Simulation summary

monoclinic TiAl2O5 (Cc), interstitial fluorine atom (F_i) by r²SCAN, against HSE06's band edges -> donor ionization energy 2.93 eV, acceptor level position above E_v 1.96 eV, ionization energy of the deepest defect level, measured from the nearer band edge 1.96 eV
herzenbergite (SnS), interstitial hydrogen atom (H_i) by r²SCAN+rVV10, against HSE06's band edges -> donor ionization energy 0.27 eV, acceptor level position above E_v 0.90 eV, ionization energy of the deepest defect level, measured from the nearer band edge 0.27 eV, H⁺ interstitial formation energy at the valence band edge 0.90 eV
Zn2I3Br (Cmc21), Cr on Zn's site by r²SCAN+rVV10, against HSE06's band edges (remark: relaxed again to a b axis 11% shorter than its try's) -> donor ionization energy 2.93 eV, acceptor level position above E_v 2.29 eV, depth of the deepest energy level introduced by chromium 1.15 eV
inverse spinel Al2MgO4 (P4_122), interstitial silver atom (Ag_i) by r²SCAN, against HSE06's band edges -> donor ionization energy 0.81 eV, acceptor level position above E_v 6.25 eV, ionization energy of the deepest defect level, measured from the nearer band edge 1.80 eV
tetragonal (CH4)(S8)2 (P-4), phosphorus replacing sulfur (PS) by r²SCAN+rVV10, against HSE06's band edges -> donor ionization energy 3.06 eV, acceptor level position above E_v 2.12 eV, ionization energy of the deepest defect level, measured from the nearer band edge 1.22 eV, acceptor-related photoluminescence band maximum ħω_max 1.87 eV, defect capture barrier E_b (classical) 3.53 eV
Sr2HfSiO6 (Fm-3m), interstitial Ag by r²SCAN, against HSE06's band edges -> donor ionization energy 1.18 eV, acceptor level position above E_v 4.81 eV, ionization energy of the deepest defect level, measured from the nearer band edge 1.61 eV
cubic Zn2Ge3O8 (P4_332), oxygen vacancy (VO) by r²SCAN, against HSE06's band edges -> donor ionization energy 1.96 eV, ionization energy of the deepest defect level, measured from the nearer band edge 1.96 eV
trigonal BSe (P-3m1), interstitial hydrogen atom (H_i) by r²SCAN+rVV10, against HSE06's band edges (remark: relaxed again to a c axis 13% shorter than its try's) -> donor ionization energy 1.49 eV, acceptor level position above E_v 1.25 eV, ionization energy of the deepest defect level, measured from the nearer band edge 1.25 eV, H⁺ interstitial formation energy at the valence band edge 1.61 eV
rhombohedral ScCu2YTe2Se2 (R3m), interstitial hydrogen atom (H_i) by r²SCAN, against HSE06's band edges -> donor ionization energy 1.11 eV, ionization energy of the deepest defect level, measured from the nearer band edge 0.07 eV, acceptor level position above E_v 0.07 eV, H⁺ interstitial formation energy at the valence band edge 1.79 eV
1T-SnS2, phosphorus replacing sulfur (PS) by r²SCAN+rVV10, against HSE06's band edges -> donor ionization energy 1.28 eV
θ-AlF3, interstitial chlorine atom (Cl_i) by r²SCAN, against HSE06's band edges -> donor ionization energy 6.37 eV, ionization energy of the deepest defect level, measured from the nearer band edge 4.96 eV, acceptor level position above E_v 4.96 eV
Bi4Sb3Cl21 (R3), Pb on Bi's site by r²SCAN+rVV10, against HSE06's band edges -> donor ionization energy 2.47 eV, E_A − E_V of the dopant 0.71 eV, ionization energy of the deepest defect level, measured from the nearer band edge 0.71 eV
orthorhombic ZnCd2MgO4 (Imma), nitrogen replacing oxygen (NO) by r²SCAN, against HSE06's band edges -> donor ionization energy 0.99 eV, ionization energy of the deepest defect level, measured from the nearer band edge 0.93 eV, E_A − E_V of the dopant 1.33 eV
monoclinic Bi2Sr2O2S3 (C2/m), germanium replacing bismuth (GeBi) by r²SCAN, against HSE06's band edges -> donor ionization energy 1.35 eV, acceptor level position above E_v 0.73 eV, ionization energy of the deepest defect level, measured from the nearer band edge 0.73 eV
orthorhombic Al2BeSiN4 (Pna2_1), interstitial cobalt atom (Co_i) by r²SCAN, against HSE06's band edges -> donor ionization energy 2.53 eV, ionization energy of the deepest defect level, measured from the nearer band edge 2.53 eV, acceptor level position above E_v 4.61 eV
rhombohedral TiMgBiLaO6 (R3), interstitial lithium atom (Li_i) by r²SCAN, against HSE06's band edges -> donor ionization energy 0.73 eV, ionization energy of the deepest defect level, measured from the nearer band edge 0.73 eV
Zn2Be8PoTe9 (Pm), interstitial H by r²SCAN+rVV10, against HSE06's band edges -> donor ionization energy 1.71 eV, acceptor level position above E_v 0.25 eV, ionization energy of the deepest defect level, measured from the nearer band edge 0.25 eV, H⁺ interstitial formation energy at the valence band edge 1.77 eV
orthorhombic B4As3P (Pmn2_1), interstitial hydrogen atom (H_i) by r²SCAN, against HSE06's band edges -> donor ionization energy 1.14 eV, acceptor level position above E_v 0.59 eV, ionization energy of the deepest defect level, measured from the nearer band edge 0.59 eV, H⁺ interstitial formation energy at the valence band edge 2.63 eV
wurtzite SiC, interstitial hydrogen atom (H_i) by r²SCAN, against HSE06's band edges -> donor ionization energy 1.37 eV, acceptor level position above E_v 1.79 eV, ionization energy of the deepest defect level, measured from the nearer band edge 1.37 eV, H⁺ interstitial formation energy at the valence band edge 1.42 eV
tetragonal Be2HgTe3 (I-4m2), interstitial hydrogen atom (H_i) by r²SCAN, against HSE06's band edges -> donor ionization energy 1.40 eV, acceptor level position above E_v 0.53 eV, ionization energy of the deepest defect level, measured from the nearer band edge 0.53 eV, formation energy of H_i⁺ at the VBM relative to H2 gas 1.32 eV
rhombohedral DyTlSe2 (R-3m), interstitial hydrogen atom (H_i) by r²SCAN+rVV10, against HSE06's band edges (remark: 4f levels left out) -> donor ionization energy 1.45 eV, acceptor level position above E_v 0.25 eV, ionization energy of the deepest defect level, measured from the nearer band edge 0.25 eV
monoclinic AlScO3 (C2/m), interstitial hydrogen atom (H_i) by r²SCAN, against HSE06's band edges -> donor ionization energy 1.70 eV, acceptor level position above E_v 4.42 eV, ionization energy of the deepest defect level, measured from the nearer band edge 1.70 eV, formation energy of H_i⁺ at the VBM relative to H2 gas -2.17 eV
orthorhombic SnAlCuLiRbS5 (P222_1), nickel replacing copper (NiCu) by r²SCAN, against HSE06's band edges -> donor ionization energy 1.55 eV, acceptor level position above E_v 2.25 eV, ionization energy of the deepest defect level, measured from the nearer band edge 0.85 eV, acceptor-related photoluminescence band maximum ħω_max 1.26 eV, defect capture barrier E_b (classical) 1.35 eV
NiAs-type MgTe, interstitial hydrogen atom (H_i) by r²SCAN+rVV10, against HSE06's band edges -> donor ionization energy 0.13 eV, acceptor level position above E_v 1.38 eV, ionization energy of the deepest defect level, measured from the nearer band edge 0.13 eV, H⁺ interstitial formation energy at the valence band edge 1.17 eV
monoclinic Ta2BeBi2O9 (Cc), interstitial copper atom (Cu_i) by r²SCAN, against HSE06's band edges -> donor ionization energy 0.76 eV, acceptor level position above E_v 3.39 eV, ionization energy of the deepest defect level, measured from the nearer band edge 1.42 eV
HfNH (Pnma), C on N's site by r²SCAN, against HSE06's band edges -> donor ionization energy 0.32 eV, acceptor level position above E_v 1.55 eV, ionization energy of the deepest defect level, measured from the nearer band edge 0.32 eV
MgZn3Te4 (I-42m), interstitial H by r²SCAN+rVV10, against HSE06's band edges -> donor ionization energy 1.42 eV, acceptor level position above E_v 1.04 eV, ionization energy of the deepest defect level, measured from the nearer band edge 1.04 eV, H⁺ interstitial formation energy at the valence band edge 1.08 eV
trigonal SnPbI6 (P-3m1), interstitial hydrogen atom (H_i) by r²SCAN+rVV10, against HSE06's band edges -> donor ionization energy 0.98 eV, ionization energy of the deepest defect level, measured from the nearer band edge 0.95 eV
tetragonal AlBe2Cd2Ag2BS8 (P-4), palladium replacing silver (PdAg) by r²SCAN+rVV10, against HSE06's band edges -> donor ionization energy 2.23 eV, acceptor level position above E_v 1.96 eV, ionization energy of the deepest defect level, measured from the nearer band edge 1.12 eV, acceptor-related photoluminescence band maximum ħω_max 1.24 eV, defect capture barrier E_b (classical) 0.53 eV
chalcopyrite GaLiTe2, zinc replacing gallium (ZnGa) by r²SCAN, against HSE06's band edges -> donor ionization energy 2.37 eV, acceptor level position above E_v 0.25 eV, ionization energy of the deepest defect level, measured from the nearer band edge 0.25 eV
monoclinic Ga2Ba4O7 (P2_1/c), interstitial copper atom (Cu_i) by r²SCAN, against HSE06's band edges -> donor ionization energy 1.13 eV, ionization energy of the deepest defect level, measured from the nearer band edge 1.22 eV, acceptor level position above E_v 3.91 eV
orthorhombic BeMgSe2 (Pna2_1), arsenic replacing selenium (AsSe) by r²SCAN, against HSE06's band edges -> donor ionization energy 3.29 eV, acceptor level position above E_v 1.29 eV, ionization energy of the deepest defect level, measured from the nearer band edge 1.29 eV, acceptor-related photoluminescence band maximum ħω_max 2.31 eV, defect capture barrier E_b (classical) 2.62 eV